DFT results

PET-OMAD-S (machine-learned potential) gives rhombohedral Cd2MgSe5Sn2 (No. 166) (R-3m order with 20% unlike pairs) a G_VRH of 25.05 GPa, an aggregate Young's modulus Y (VRH) of 65.78 GPa, a highest Γ-point phonon frequency of the simulation cell of 254.2 1/cm, a relative energy vs. the R3m ordering with 20% heteroatomic pairs of -0.238 meV/atom, a ν (Hill average) of 0.313 and a polycrystalline longitudinal sound velocity of 3.845 km s⁻¹. PET-OMat-S (machine-learned potential) gives tetragonal AlCuTe8V4 (No. 111) a formation energy per atom of -0.07 eV atom⁻¹.